DFT results

crystal	symmetry	method	remark	result
LaZrNbO6	P-31c, #163	HSE	-	calculated band gap 5.47 eV
Hf2VRu	P4/mmm, #123	r²SCAN	not the ground state	average DOS within approximately ±0.2 eV of the Fermi level 0.527 states/eV per atom; average electron speed at the Fermi level 3.117 10⁵ m/s; spin polarization near the Fermi level -61.24 %; VRH shear modulus G 82.32 GPa; Hill-averaged Young's modulus 210.3 GPa; elastic stiffness constant C11 299.5 GPa